DFT results

compound; case; method; remark; net s spin on the atom (in its PAW sphere) [electrons]; net p spin on the atom (in its PAW sphere) [electrons]; net d spin on the atom (in its PAW sphere) [electrons]
low-density amorphous InGaZnO4 (4.75 g/cm³); "In atom (neighbours O at 2.12, 2.12, 2.16, 2.20 and 2.20 Å; nearest metal Zn at 2.98 Å; 5.64 Å from the defect) at an O vacancy holding one H (charge 0; as H on metal; the missing O was bonded to 2 Ga and 1 Zn; nearest metals Zn at 1.7 Å, Ga at 1.7 Å, Ga at 2.7 Å, Ga at 3.6 Å and In at 3.8 Å)"; LAK on r²SCAN geometries; "a learned potential made the glass; it may ionize in a larger cell; this form is never the stable one in HSE06"; 0.012; 0.008; 0.007
amorphous indium-gallium oxide (1:2 In:Ga); "In atom (neighbours O at 2.11, 2.14 and 2.37 Å; nearest metal In at 3.15 Å; 2.69 Å from the defect) with the most spin in its sphere at an O vacancy holding one H (charge 0; as H on metal; the missing O was bonded to 2 In and 1 Ga; nearest metals Ga at 1.6 Å, In at 2.2 Å, In at 2.7 Å, Ga at 3.1 Å and Ga at 3.4 Å)"; r2SCAN; "a learned potential made the glass; this form is never the stable one in HSE06"; 0.265; 0.050; -0.004